Crystal	Space group	Method	Hole effective mass along [010] [m₀]	Hole effective mass at 3° from the normal to the bc plane [m₀]	Hole effective mass at 3° from the c axis [m₀]
Bi2RaO4	C2/m, no. 12	r2SCAN+rVV10	1.2	2.4	5.6